Simulation summary

Within r²SCAN, the (10-1) facet of monoclinic Zr8O3N in #10 is found to have a work function φ of 3.36 eV.
Within r²SCAN, the (102) facet of tetragonal TiPd2Al3 in #123 is found to have a work function φ of 4.33 eV.